Simulation summary

Cs₂CeBr₂Cl₄ [I4/mmm]
functional: r2SCAN+rVV10
electric field gradient Vzz at Br: 5.74 ×10²¹ V/m²
EFG asymmetry (Br): 0.00
magnitude of the Br quadrupole coupling constant: 42.9 MHz
position of the highest-frequency peak in the bromine NQR spectrum: 21.4 MHz
electric field gradient Vzz at Cl: 1.91 ×10²¹ V/m²
EFG asymmetry (Cl): 0.01

Ba₆Pd₂O [C2/c]
functional: r2SCAN
NN Ba–O separation: 2.51 angstrom
NN Ba–Pd separation: 3.16 angstrom

LaScO₃ [R-3c]
functional: r2SCAN + spin-orbit coupling
magnitude of the valence-band spin splitting: 0.00 meV
valence-band spin-splitting strength αv: 0.00 eV Å
conduction-band spin splitting: 0.00 meV
spin-splitting strength α in the conduction band: 0.00 eV Å

DyMn₆Ge₆ [P6/mmm]
functional: r2SCAN
formation enthalpy: -0.29 eV per atom

CuBF₄ [P2₁/c]
functional: HSE06
theoretical minimum direct band gap: 3.45 eV
theoretical band gap in the presence of spin-orbit coupling: 3.38 eV

RbAuNpS₃ [Cmcm]
functional: r2SCAN+rVV10 shifted to the HSE06 gap
zero-frequency electronic refractive index: 2.51
ε_inf: 6.28
index of refraction n for 589 nm light: 2.95
long-wavelength birefringence: 0.421
optical birefringence at 589 nm: 0.918
photon energy hν at the 1 per micron onset of direct absorption: 2.03 eV

Sc₃SnN₂ [P6₃/mmc]
functional: r2SCAN
D(EF) with spin-orbit interaction: 0.21 per eV per atom

La(OH)S [P2₁/m]
functional: r2SCAN
NN O–H separation: 0.97 angstrom
NN La–O separation: 2.49 angstrom
NN La–S separation: 2.89 angstrom